With DFT-r2SCAN, we obtain for the (100) surface of In4GaAs2Sb3 [I-4m2] (4.4 Å film) a calculated bandgap energy of 0.62 eV. With r2SCAN-L, we obtain for a neutral Hf-on-Sc antisite in Sc2HfPt9 [P4/mmm] (24-atom cell, from the pure elements) (remark: doubtful: it includes the strain energy of another functional's geometry) a formation energy E_f of -0.23 eV. With PET-MAD-S 1.6 (machine-learned potential), we obtain for the Ag2Al(010) surface [Cm, No. 8] (slab thickness = 8.7 Å) a surface energy σ of 1.09 J/m2. With r2SCAN+rVV10, we obtain for a neutral selenium monovacancy (next to 3 Ti) in TiMo3Se2Te6 [P3m1, No. 156] (36-atom cell, chemical potentials of the pure elements) (remark: doubtful: a reported test of magnetic order or of stability may not show what is said of it) a formation energy E_f of 1.31 eV. Calculations on the Ru3CoAl4(100) surface [I4/mmm, No. 139] (slab thickness = 6.2 Å) with DFT-HSE06 yield a magnetization M of 0.19 μB/atom. Calculations on a nitrogen dopant on an oxygen site (4-fold site) in lanthanum orthoantimonate [C2/c, No. 15] (1/16 substitution) with DFT-HSE06 yield a calculated HOMO-LUMO gap of 2.522 eV, a net spin magnetisation per cell of 1 μ_B and a largest local magnetic moment (spin contribution) of 0.720 μ_B. Calculations on the (100) surface of TaCo2Ni [I-4m2] (7.2 Å film) with DFT-r2SCAN (remark: doubtful) yield a vacuum work function of 4.48 eV. With DD-r2SCANH, we obtain for a carbon dopant on a nitrogen site (next to 4 Sc and 2 Y) in YSc2N3 [Pmmn, No. 59] (4.17% C doping) (remark: doubtful: the run may have ended in a false, metastable or unconverged electronic or spin state) a calculated largest energy gap near the Fermi level of 0.467 eV, a calculated HOMO-LUMO gap of 0.000 eV, a net spin magnetisation per cell of 0.250 μ_B and a largest local magnetic moment (spin contribution) of 0.126 μ_B.